Computed values

As dangling bond (backed by one Al, one Ga and one In) near the interface of Al2O3 on As-terminated In0.5Ga0.5As(001), 1.1 Å into the In0.5Ga0.5As from interface 1, the upper As-terminated (001) face of In0.5Ga0.5As against Al2O3, total charge -1, reaction: As-H + H in a bond of the channel → bare As + H2 by HISS (remark: one path at one site in one model; the bonds that change differ from those named; the H2 is bound to the site; the end is hardly a minimum; not checked against measurements) -> energy of the final state relative to the neutral dangling bond alone, H2 in the gas and an electron at the conduction edge of In0.5Ga0.5As 0.35 eV